Experiment gives unstrained Cu3Pt (ordered L1_2, Pm-3m) a band gap of 0 eV (metallic, no gap).
Task: estimate the HSE06 result for Cu₃Pt (Pm3̄m, #221) (-1% biaxial strain in the (110) plane).
Answer: computed energy band gap 0.0 eV

Task: estimate the TM result for ordered Cd₀.₇₅Hg₀.₂₅S (R3m, #160) (+3% biaxial strain in the (11-20) plane).
Answer: computed energy band gap 0.4 eV

In the lab, Y2C (R-3m) shows a band gap of 0 eV (metallic, no gap).
Task: estimate the vdW-DF-cx+U result for diyttrium carbide (Y₂C) (R3̄m, #166).
Answer: computed energy band gap 0.0 eV

Task: estimate the HSE06 result for B₄BiAsSb₂ (Amm2, #38).
Answer: computed energy band gap 1.0 eV

Q: What does r2SCAN give for Mn3Al2Si (Cmmm) (on the lattice of Mn3Al2Ge)?
A: The computed energy band gap is 0.0 eV.

Q: What does SOGGA11 give for SnIn₂CdAs₃P (Cc, #9)?
A: The computed energy band gap is 0.0 eV.

In experiments on CaO (Fm-3m) at ambient pressure, the band gap is 6.9 eV (direct, from optical data).
Q: What does HSE06 give for CaO (Pm-3m) (at 4 GPa)?
A: The computed energy band gap is 4.5 eV.

Task: estimate the r2SCAN result for PbCoIrO₆ (P312, #149).
Answer: computed energy band gap 0.0 eV

Task: estimate the SCAN result for TaTlF₈ (Amm2, #38).
Answer: computed energy band gap 2.1 eV

Q: What does PBEsol give for Ti2RuCoSb2 (R3m) (on the lattice of Ti2FeCoSb2)?
A: The computed energy band gap is 0.0 eV.

Task: estimate the HSE06@PBE result for GaKBr₆ (P1, #1) (on the lattice of RbGaBr6).
Answer: computed energy band gap 3.4 eV

Q: What does SCAN give for Nb6MoPd (Cmmm) (at 12 GPa)?
A: The computed energy band gap is 0.0 eV.

Q: What does HSE06 give for Ca2LuPt7P3 (I-4m2)?
A: The computed energy band gap is 0.0 eV.

Task: estimate the BLYP result for In₂Cu₂NiAuZr₂ (P4̄m2, #115).
Answer: computed energy band gap 0.0 eV

Q: What does r2SCAN+D3(BJ) give for C6H10S6 (C2) (at 6 GPa)?
A: The computed energy band gap is 1.5 eV.

Task: estimate the HSE06+D3 result for Ga2SeS (P2/m).
Answer: computed energy band gap 2.1 eV